First-principles data

[DFT-r2SCAN] Al3As2Sb (I-4m2), -4.5% biaxial strain in the (001) plane: lattice constant a = 3.950 Å, lattice constant c = 18.24 Å, density = 4.114 g/cm³, mean distance to the nearest neighbour = 2.469 Å, shortest distance from Al to its first shell of neighbours = 2.444 Å, longest distance from Al to its first shell of neighbours = 2.592 Å
[DFT-PBEsol] Zn₄S₃Te (P3m1, No. 156) (remark: without LO-TO splitting): highest zone-center phonon = 334 cm⁻¹
[DFT-PBEsol] Y2AlC (R-3m): formation energy = -0.28 eV per atom
[HSEsol] YPdSi₂ (R-3m, No. 166): calculated band gap = 0.00 eV